Relaxed structures from a DFT study of an O vacancy near the interface of Hf0.5Zr0.5O2/SiO2 on Si(001)

They can include metastable forms and reference structures, such as a clean host or a free molecule. Learned potentials proposed many of the starting structures, and made any amorphous part.

A periodic cell (H8Hf34O259Si244Zr32, charge +2), relaxed in HSE06:
577
Lattice="10.8885 10.8885 0 -10.8885 10.8885 0 1.0861 -0.355 38.0228" pbc="T T T"
O -8.111 13.593 0.124
O 2.776 13.619 0.154
O -2.666 19.021 0.194
Si 1.496 7.31 0.295
O -2.625 8.153 0.281
Si 3.882 9.346 0.314
Si 3.962 14.732 0.301
Si -6.991 14.77 0.253
Si -1.496 20.148 0.264
Si 1.544 1.68 0.426
Si -6.85 9.386 0.44
Si 1.515 12.622 0.414
Si 1.943 17.937 0.388
Si -1.551 9.352 0.526
Si -3.766 17.86 0.468
Si -1.785 3.555 0.633
Si -3.716 6.97 0.587
Si 7.429 12.67 0.581
Si -3.496 12.756 0.592
Si -1.796 14.492 0.621
Si 2.698 5.535 1.47
Si 0.167 19.029 1.547
Si 5.468 8.182 1.629
Si -8.119 10.93 1.649
Si 2.729 10.934 1.605
Si 8.388 10.886 1.713
Si -5.348 13.731 1.662
Si 5.596 13.657 1.666
Si 2.957 16.345 1.731
Si 0.014 2.708 1.845
Si -5.334 8.188 1.77
Si 0.041 8.266 1.833
Si -2.583 11.008 1.821
Si 0.016 13.665 1.845
Si -2.664 16.3 1.806
Si -2.63 5.364 1.859
Si 1.429 4.177 3.003
Si 4.11 6.815 2.97
Si -9.443 9.527 3.006
Si 6.886 9.551 2.984
Si -6.703 12.29 2.986
Si 4.185 12.254 2.971
Si -1.186 17.694 3.001
Si -6.628 6.796 3.146
Si -1.232 6.764 3.134
Si -3.974 9.576 3.1
Si 1.471 9.619 3.105
Si 1.474 15.053 3.068
Si -1.203 1.266 3.198
Si -1.192 12.24 3.231
Si -4.066 15.029 3.152
Si 6.838 14.98 3.181
Si 2.825 2.778 4.344
Si 8.28 8.172 4.334
Si 5.459 5.503 4.441
Si -8.061 8.193 4.396
Si -2.604 8.183 4.44
Si 2.827 8.195 4.396
Si -5.364 10.941 4.414
Si 5.539 10.904 4.372
Si 2.839 13.627 4.37
Si 8.269 13.584 4.447
Si 0.126 16.386 4.441
Si 0.141 5.461 4.482
Si -10.721 10.828 4.498
Si -2.644 13.642 4.456
Si -5.327 5.466 4.552
Si 0.149 10.897 4.554
Si 6.91 6.847 5.745
Si 1.51 1.393 5.766
Si -1.246 4.077 5.795
Si 4.147 4.104 5.778
Si -3.939 6.837 5.845
Si 1.487 6.849 5.793
Si -1.243 9.518 5.828
Si 4.206 9.546 5.766
Si 9.625 9.494 5.777
Si -6.703 9.556 5.776
Si 6.892 12.24 5.775
Si -3.994 12.273 5.791
Si 1.523 12.299 5.82
Si -1.249 15.009 5.784
Si 4.163 14.966 5.803
Si 1.481 17.738 5.784
Si 0.131 2.727 7.144
Si 2.831 5.483 7.144
Si 5.577 8.201 7.139
Si -2.616 10.911 7.133
Si 8.277 10.887 7.113
Si -5.347 13.646 7.128
Si 5.554 13.615 7.136
Si 0.122 13.65 7.149
Si -2.62 16.366 7.135
Si 2.825 16.366 7.136
Si -2.578 5.453 7.178
Si -5.327 8.209 7.159
Si 0.126 8.168 7.175
Si -8.034 10.932 7.155
Si 2.868 10.915 7.162
Si 0.106 19.054 7.153
Si 1.48 4.124 8.493
Si -1.224 6.815 8.545
Si 4.217 6.821 8.495
Si 1.493 9.54 8.504
Si -3.947 9.563 8.511
Si 6.947 9.552 8.504
Si -6.661 12.287 8.517
Si -1.254 12.271 8.485
Si 4.234 12.272 8.527
Si 9.631 12.25 8.477
Si -3.979 14.989 8.49
Si 1.477 15.025 8.502
Si 6.915 14.971 8.499
Si -1.25 17.709 8.521
Si 4.203 17.706 8.497
Si 1.474 20.432 8.485
Si 2.876 2.8 9.84
Si 0.091 10.885 9.829
Si 10.974 10.877 9.831
Si 2.874 13.685 9.837
Si 0.137 5.455 9.891
Si 5.571 5.462 9.866
Si -2.599 8.193 9.881
Si 2.879 8.195 9.862
Si 8.287 8.19 9.884
Si -5.278 10.933 9.871
Si 5.618 10.921 9.873
Si -2.624 13.62 9.854
Si 8.271 13.604 9.855
Si 5.568 16.345 9.859
Si 0.116 16.353 9.881
Si 2.861 19.087 9.851
Si 1.486 1.388 11.067
Si 1.488 12.28 11.073
Si -1.275 4.094 11.194
Si -3.976 6.827 11.214
Si 1.515 6.835 11.221
Si 6.914 6.828 11.225
Si -6.612 9.543 11.193
Si 4.285 9.543 11.204
Si -1.281 14.989 11.199
Si 1.499 17.73 11.215
Si 4.243 4.12 11.273
Si -1.256 9.555 11.264
Si 9.629 9.55 11.269
Si -3.937 12.265 11.287
Si 6.955 12.256 11.289
Si 4.24 15.006 11.269
Si 0.107 2.666 12.43
Si -7.994 10.986 12.394
Si 2.897 10.988 12.4
Si 0.103 13.558 12.432
Si -2.618 5.48 12.566
Si 2.9 5.535 12.608
Si -5.276 8.192 12.631
Si 0.152 8.195 12.576
Si 5.617 8.194 12.642
Si -2.622 16.367 12.582
Si 2.891 16.424 12.598
Si 0.147 19.082 12.584
Si -2.627 10.869 12.696
Si 8.263 10.866 12.703
Si -5.28 13.637 12.661
Si 5.607 13.635 12.654
Si 1.468 4.055 13.699
Si -9.286 9.621 13.744
Si 1.603 9.621 13.746
Si 1.465 14.947 13.702
Si -1.223 6.833 13.92
Si -6.677 12.212 13.916
Si -1.166 12.224 13.929
Si 4.213 12.216 13.921
Si 9.727 12.224 13.928
Si -1.224 17.722 13.933
Si -3.941 15.023 14.034
Si 6.951 15.026 14.015
Si 4.192 6.932 14.057
Si -3.946 9.492 14.147
Si 4.191 17.815 14.05
Si 6.945 9.494 14.159
Si 2.568 2.537 15.058
Si -0.015 5.199 15.051
Si 2.566 13.429 15.063
Si -0.018 16.084 15.061
Si 0.509 0.207 15.167
Si -2.22 2.99 15.176
Si -7.665 8.788 15.204
Si 3.223 8.793 15.212
Si -5.853 10.416 15.22
Si 5.036 10.421 15.226
Si 0.507 11.096 15.168
Si -2.222 13.869 15.192
Si -5.084 5.776 15.318
Si 5.801 5.785 15.326
Si -2.699 7.861 15.468
Si 8.189 7.863 15.48
O 1.503 1.425 15.603
O 1.501 12.314 15.6
O -1.11 4.109 15.656
O -1.11 14.99 15.665
O -3.883 6.786 15.761
O 7.007 6.785 15.773
H 0.772 5.827 16.134
H 0.77 16.707 16.146
O 3.022 3.351 16.39
O 3.015 14.236 16.401
O -2.756 13.102 16.533
O 8.117 13.121 16.513
O 0.28 10.281 16.575
H -5.579 10.848 16.62
H 5.307 10.853 16.627
O 0.28 21.164 16.571
O 5.09 5.422 16.746
O 2.451 8.677 16.684
O 5.115 16.279 16.74
O 2.45 19.555 16.676
O -2.022 8.104 16.957
O -2.025 18.997 16.97
Si 1.255 9.391 17.536
Si 1.257 20.272 17.529
Si 2.566 3.405 17.939
O -4.432 14.463 17.935
O -0.871 5.946 18
Si -3.048 13.633 18.03
Si 7.848 13.624 18.022
Si 2.563 14.296 17.95
O 6.446 14.428 17.983
O -0.879 16.836 18.01
O 1.049 4.011 18.064
Si 5.288 4.667 18.147
O 1.045 14.901 18.075
Si -1.127 7.533 18.195
O 0.303 8.281 18.222
Si 5.294 15.544 18.155
Si -1.127 18.424 18.206
O 0.307 19.165 18.223
O -1.679 3.506 18.49
O -8.251 12.807 18.543
O -1.682 14.395 18.504
O 3.8 4.217 18.637
Si -0.402 4.523 18.631
O 2.638 12.813 18.564
O 3.798 15.114 18.64
Si -0.406 15.414 18.642
O -8.935 10.274 18.688
O 1.947 10.281 18.699
O -3.433 12.431 19.013
O 7.512 12.384 18.975
O -4.971 5.592 19.326
O 5.907 5.591 19.33
Si -8.833 11.667 19.503
Si 2.052 11.671 19.522
O -1.88 7.765 19.646
O -1.87 18.67 19.659
O 0.558 1.276 19.905
O 0.554 12.169 19.918
O -4.233 10.117 20.019
O 6.674 10.099 20.001
O -0.169 4.753 20.209
O -0.174 15.648 20.218
Si -3.364 11.473 20.295
Si 7.549 11.453 20.275
O 9.133 11.142 20.51
O -1.773 11.164 20.487
Si -4.497 5.222 20.831
O -7.947 11.513 20.844
Si -4.509 16.108 20.833
O 2.93 11.513 20.867
Si -0.484 1.038 21.086
O -3.045 4.586 21.11
Si -0.503 11.932 21.085
O -3.057 15.476 21.114
Si -1.662 8.012 21.236
Hf -4.862 8.814 21.333
Hf 6.017 8.816 21.317
Si -1.674 18.907 21.253
O -4.505 6.689 21.54
O 6.367 6.688 21.543
O -5.584 15.065 21.49
O 5.313 15.071 21.487
O -0.479 8.962 21.598
O 3.289 5.785 21.732
O -3.813 12.135 21.691
O 7.077 12.137 21.652
O 3.291 16.678 21.736
O -0.5 19.854 21.652
Zr -1.143 4.489 21.829
Zr -1.156 15.381 21.833
O -0.831 2.425 21.924
O -0.846 13.318 21.927
O -6.706 8.265 21.962
O 4.179 8.259 21.988
O -1.525 6.612 22.105
O -3 8.587 22.061
O 7.865 8.591 22.063
O -1.545 17.501 22.108
O 2.871 3.179 22.203
Si 3.917 4.389 22.247
O 1.584 7.708 22.211
O 2.88 14.073 22.213
Si 3.927 15.284 22.249
O 1.592 18.608 22.216
O 0.198 0.306 22.367
Si 3.046 7.202 22.447
O 0.148 11.186 22.373
Si 3.056 18.102 22.441
O 5.448 10.278 22.606
O -5.399 10.251 22.651
Hf -7.747 11.961 22.746
Hf 3.156 11.956 22.772
Zr 0.718 9.252 23.149
O 0.424 4.807 23.189
O 0.416 15.701 23.183
Zr 0.731 20.145 23.169
O -8.254 10.012 23.317
O 2.61 10.002 23.308
Zr -3.275 6.656 23.369
Zr -3.293 17.534 23.371
Hf 6.606 11.767 23.54
Hf -4.276 11.754 23.582
O -6.006 12.789 23.61
O 4.907 12.832 23.596
O 1.629 1.842 23.77
O 1.616 12.731 23.75
O 3.873 4.599 23.908
O -4.388 5.034 23.883
O 3.882 15.5 23.908
O -4.408 15.914 23.895
Hf -0.416 1.572 23.976
O -2 4.894 23.982
Hf -0.428 12.467 23.971
O 8.443 12.882 24.037
O -2.015 15.784 23.983
O 3.362 7.21 24.118
O -4.976 7.622 24.123
O 5.896 7.612 24.13
O -2.451 12.886 24.057
O 3.377 18.114 24.114
Hf 1.874 3.846 24.224
Zr -6.417 9.222 24.193
Zr 4.471 9.213 24.159
Hf 1.874 14.739 24.205
O 0.614 7.857 24.723
O 0.616 18.749 24.736
Zr -0.424 6.047 24.766
O -2.125 7.46 24.838
O -0.225 10.664 24.796
O 10.68 10.662 24.797
Zr -0.428 16.939 24.765
O -2.138 18.354 24.826
O 6.277 10.18 24.916
O -4.615 10.174 24.987
Hf 5.056 5.931 25.063
O 3.746 11.228 25.121
Zr -3.357 14.523 25.083
Zr 7.553 14.522 25.068
Hf 5.076 16.829 25.05
O -7.141 11.196 25.194
O 0.149 3.076 25.314
O 0.149 13.978 25.302
O 1.415 5.5 25.501
O 1.417 16.387 25.494
O -4.302 12.607 25.563
O 6.604 12.591 25.553
Zr 4.568 13.113 25.743
Zr -6.334 13.074 25.757
O 2.736 13.92 25.939
O 2.733 3.034 25.964
O -5.284 14.924 26.027
O 5.631 14.925 25.997
Hf 2.168 7.337 26.074
O -7.14 8.765 26.111
O 3.718 8.787 26.079
Hf 2.186 18.214 26.079
O -4.134 6.283 26.39
O 6.731 6.286 26.39
O 3.775 6.063 26.605
O -2.214 9.762 26.602
O 8.676 9.773 26.576
O -1.07 16.904 26.649
O 3.802 16.936 26.59
O -1.043 6.022 26.668
Hf -2.529 7.583 26.84
Hf 8.346 7.594 26.821
Hf -0.315 10.48 26.826
Hf 10.591 10.452 26.842
Zr 6.892 10.678 26.765
O 1.291 9.14 26.947
Zr 3.071 10.505 26.945
Zr -4.028 10.613 26.854
O 1.502 11.693 26.926
O 1.521 0.784 26.954
O -2.853 3.751 26.971
Zr -7.813 10.46 27.014
O -2.867 14.653 26.983
O 1.323 20.02 26.959
O -0.893 1.477 27.131
O -0.903 12.385 27.121
Hf 0.98 2.723 27.209
Hf 0.976 13.638 27.192
O -6.128 11.81 27.431
O 4.74 11.821 27.388
O 6.559 8.835 27.574
O -4.253 8.769 27.687
Zr -4.342 4.927 27.944
Zr -4.357 15.831 27.955
O 1.889 6.875 28.139
O 1.935 17.768 28.125
O -0.885 18.819 28.099
O -0.876 7.911 28.158
O -3.56 12.045 28.226
O 7.313 12.055 28.22
O -0.451 3.93 28.26
O -0.453 14.827 28.261
O 2.287 3.775 28.425
O 2.292 14.68 28.392
Hf -1.965 2.511 28.459
Hf -1.966 13.418 28.451
O 4.956 14.578 28.526
Zr 3.382 5.491 28.582
O -2.799 6.157 28.618
O -5.954 14.594 28.583
Zr 3.413 16.391 28.577
O -2.832 17.076 28.602
Hf -0.874 5.86 28.806
Hf -0.897 16.769 28.802
O -5.602 6.408 28.948
O 5.23 6.433 28.919
O 2.795 9.73 28.937
O -0.225 10.347 28.949
O 10.659 10.339 28.938
Zr 0.865 8.559 29.039
O -8.078 9.683 29.011
Zr 0.853 19.405 29.068
Zr -5.228 12.801 29.242
Zr 5.654 12.803 29.251
Hf 5.833 8.363 29.388
O 0.951 12.769 29.449
O 0.961 1.866 29.456
O -3.557 14.347 29.478
O 7.346 14.362 29.486
Hf -4.912 8.276 29.55
O -5.37 10.391 29.678
O 5.449 10.488 29.682
O -7.07 12.354 29.984
O 3.782 12.417 29.95
O 0.205 17.815 30.198
Hf 2.417 2.918 30.282
O 0.219 6.962 30.276
O -1.599 12.746 30.349
O 9.296 12.763 30.348
Hf 2.398 13.869 30.269
O 7.425 8.235 30.41
O 2.898 5.137 30.501
O -3.271 8.152 30.549
Hf 3.649 10.409 30.548
O 2.938 15.991 30.464
Hf -7.135 10.313 30.592
Zr 0.038 11.407 30.666
Zr 10.921 11.363 30.671
O -1.234 4.631 30.839
O -1.325 15.541 30.812
O 4.459 8.49 30.897
O -6.303 8.439 31.028
O 0.968 9.346 30.998
O 0.872 20.235 30.989
O -4.971 13.34 31.33
O 5.872 13.454 31.33
Zr -2.924 14.118 31.479
Zr 7.964 14.137 31.487
O 2.012 0.832 31.672
O 2.029 11.751 31.666
O 1.068 14.569 31.716
O 1.16 3.603 31.786
Si 7.751 8.413 31.972
Si -0.296 15.381 32.029
O 3.599 3.37 32.132
Si -0.208 4.416 32.052
Hf 0.432 7.739 32.115
Si -2.973 8.455 32.104
O -3.797 15.81 32.138
O -3.665 4.959 32.243
O 3.517 14.276 32.16
Hf 0.288 18.744 32.229
O 2.444 18.083 32.345
O -1.703 18.717 32.273
O 2.516 7.218 32.377
O 7.475 9.945 32.375
O -3.278 10.011 32.368
O 9.886 10.993 32.373
O -1.475 8.036 32.517
O -0.878 11.078 32.456
Zr 2.485 16.053 32.546
Zr 2.644 5.154 32.564
Si -5.987 13.442 32.592
Si 4.864 13.526 32.607
O 0.466 5.739 32.69
O -7.602 9.811 32.734
O 3.307 9.857 32.711
O 7.819 12.592 32.703
O 0.36 16.688 32.698
O 6.522 7.581 32.772
O -3.017 12.624 32.756
O -4.128 7.637 32.941
Hf 4.265 8.01 32.879
O 4.773 5.949 33.043
Si 8.411 11.129 33.004
Si -2.378 11.184 33.045
Si -8.089 11.321 33.048
O -6.582 11.98 32.976
O 4.322 12.035 32.984
Hf -6.791 7.92 33.072
Si 2.827 11.374 33.052
O -1.096 14.481 33.149
O 4.934 16.922 33.145
O -1.037 3.55 33.176
Si 6.423 5.926 33.163
Si -4.316 6.007 33.255
O -5.428 14.181 33.933
O 5.443 14.236 33.952
O 0.302 19.605 34.013
O 1.982 0.685 34.382
O 1.972 11.63 34.369
O 2.488 16.135 34.495
O 2.458 5.529 34.576
O 1.015 7.916 34.585
O 8.218 10.927 34.619
O -3.665 16.74 34.565
O -3.462 5.889 34.652
O -2.581 10.962 34.659
Si -0.84 3.332 34.82
O 3.671 7.918 34.832
Si -0.883 14.32 34.807
O 3.419 18.547 34.923
Si 2.386 7.025 35.092
O 0.638 13.747 35.131
O 0.681 2.793 35.155
O 8.827 13.325 35.322
O -2.077 13.401 35.348
O -1.619 18.347 35.324
O 3.489 2.497 35.386
O 3.483 13.409 35.406
O -1.23 15.796 35.353
Si -0.131 19.032 35.448
Si 1.991 1.842 35.52
O -1.129 4.787 35.452
Si 1.964 12.81 35.505
Si -5.774 13.655 35.45
Si 5.104 13.689 35.464
Si -2.377 16.941 35.55
Si 2.457 17.377 35.535
Si 7.794 12.105 35.639
O -4.669 12.457 35.614
O 6.196 12.47 35.591
Si -2.238 5.947 35.696
O -1.232 7.251 35.658
Si -3.056 12.14 35.659
O 0.942 17.88 35.803
Si 0.186 7.886 36.013
O 1.635 6.992 36.673
O -5.518 14.689 36.681
O 5.404 14.677 36.724
O -0.11 20.101 36.695
O 1.881 1.16 36.976
O 0.108 9.167 36.967
O 1.84 12.124 36.965
O 2.854 16.794 36.996
O -3.031 16.86 37.029
O -2.942 5.938 37.144
H 5.561 9.562 37.102
O 8.107 11.667 37.148
O -2.738 11.693 37.166
H -0.203 3.626 37.332
H -5.114 9.603 37.253
H -0.24 14.526 37.299
O 3.788 7.921 37.83
O -6.856 7.91 37.992
